Calculated properties

W(110) bearing 0.9 terrace I per nm², etch step *WI2 + *I → WI3(g) (the W is an adatom, and takes I from the terrace), periodic surface cell, 1.13 nm² in area | r2SCAN+rVV10 (remark: not checked against measurements; other bonds change too) | activation energy Ea: 0.90 eV | barrier for the reverse step, starting from the adsorbed products: 0.54 eV
wet-etch step in which HF in water breaks the Ga-O bond of the Ga2O3 cluster model Ga(OH)F(H2O)-OGa(OH)2(H2O), 3 additional explicit H₂O, etchant at 1 mol L⁻¹, path starting with binding of the new group at the metal center | r2SCAN-D4/SMD//B3LYP-D4 (remark: this method missed its lab check; the metal has fewer neighbors than in many solids, so may react far more easily than its film; the metal may hold too few waters; ωB97M-V's barriers on metals are below measured ones; forms with a further bridge, which can be much lower, were left out) | largest free energy barrier at 25 °C measured from the reactants or any preceding minimum: 35.8 kJ/mol | log10 k (Eyring, per bond, k in s⁻¹, 25 °C, 1 M etchant): 6.5